[rev-vdW-DF2] Hf3S8V (No. 166): formation energy = -1.49 eV/atom